* V12Al3C8 in P6_3/mcm, hexagonal, copper at an interstitial site (Cu_i): r2SCAN binding energy of a single interstitial Cu atom -2.18 eV, effective volume of one added copper atom 10.5 Å^3, change in the cell's net magnetic moment due to a single copper interstitial 0.00 Bohr magnetons
* Hg4BeSe5 in I-4, tetragonal, copper at an interstitial site (Cu_i): r2SCAN+rVV10 (remark: may include the filling of a band) binding energy of a single interstitial Cu atom -1.23 eV
* L12 Cu3Al, native copper interstitial (Cu_i): r2SCAN binding energy of a single interstitial Cu atom -2.88 eV, effective volume of one added copper atom 21.3 Å^3, change in the cell's net magnetic moment due to a single copper interstitial 0.00 Bohr magnetons
* YMg4Pd in Pmma, orthorhombic, copper at an interstitial site (Cu_i): r2SCAN binding energy of a single interstitial Cu atom -0.40 eV, effective volume of one added copper atom 8.5 Å^3, change in the cell's net magnetic moment due to a single copper interstitial 0.00 Bohr magnetons